formula	symmetry	case	functional	remark	result
ordered GaP0.75Sb0.25(100) surface	No. 121	11.2 Å film	r²SCAN	-	computed E_gap 0.26 eV
CaMgAu4In2	R-3m	(11-20) surface, 7.1 Å film	HSE06	-	near-Fermi-level density of states (DOS, window half-width ≈ 0.2 eV) 0.341 states/eV per atom
Sc4InN3	No. 194	tantalum dopant on a scandium site (3-fold site), 1 in 24	r²SCAN	-	near-Fermi-level density of states (DOS, window half-width ≈ 0.4 eV) 0.248 states/eV per atom
FeNi3B2	No. 5	-	HSE06	-	near-Fermi-level density of states (DOS, window half-width ≈ 0.4 eV) 0.298 states/eV per atom; spin polarization near EF -24.62 %; largest local spin magnetic moment μ_spin 2.920 μ_B
In4AlPSb4	Imm2	-	HSE06	-	E_form -0.24 eV atom⁻¹
CaCu6O8	No. 225	iron dopant on a copper site, 1 in 24	HSE06	doubtful: the cells may be in different spin or electronic states, so their differences needn't come from the stated change	near-Fermi-level density of states (DOS, window half-width ≈ 0.4 eV) 0.003 states/eV per atom
MnBiS2Br	No. 12	neutral sulfur-site vacancy (4-fold site), 30-atom cell	r²SCAN	not the ground state	net spin magnetic moment per cell 30 μ_B; largest local spin magnetic moment μ_spin 4.537 μ_B
CaYPd5Si2	No. 123	neutral palladium-site vacancy (12-fold site), 36-atom cell, from the pure elements	r2SCAN+rVV10	-	E_f 1.82 eV
Li2BaCaP2	P-3m1	neutral Ca vacancy, 54-atom cell	LDA	-	computed width of the largest electronic gap close to EF 0.722 eV; computed electronic gap between occupied and empty levels 0.000 eV
Tl2TeCl2Br4	C2/m	(110) surface, 11.9 Å film	PBEsol	-	computed direct band gap 2.352 eV
AgCu3(100) surface	No. 129	5.5 Å film	r²SCAN	-	computed E_gap 0.00 eV
Ba3NiO4	No. 167	niobium dopant on a nickel site, 1 in 4	PBEsol	-	net spin magnetic moment per cell 5 μ_B; largest local spin magnetic moment μ_spin 1.128 μ_B
Mn4CoNiAl2	No. 115	-	PBEsol	doubtful	atomic volume 11.4 Å³ per atom
Y2PtTe(10-10) surface	No. 166	10.6 Å film	HSE06	-	near-Fermi-level density of states (DOS, window half-width ≈ 0.2 eV) 0.430 states/eV per atom
beta-yttrium disilicate	No. 12	palladium dopant on an yttrium site, 1 in 6	evGW0@r2SCAN	doubtful	computed width of the largest electronic gap close to EF 3.435 eV
dinickel boride (Ni2B)	No. 140	germanium dopant on a nickel site, 1 in 16	PBEsol	-	near-Fermi-level density of states (DOS, window half-width ≈ 0.4 eV) 0.532 states/eV per atom